| Formula | System | Method | Remark | E_ads of the molecule (negative = bound) [eV] |
|---|---|---|---|---|
| a-SiO2 slab with 4.1 surface OH per nm² | H2 adsorbed on a full inhibitor layer of trimethoxy(phenyl)silane (bound by SiPh(OMe)3 + H* → SiC8H11O2* + CH4O; 2.1 per nm²), 1.45 nm² of surface per supercell | optB88-vdW//r²SCAN+rVV10 | r2SCAN+rVV10 missed its lab check on layers' densities and losses; one patch of a glass that a learned potential made; the slab has a lower form | -0.06 |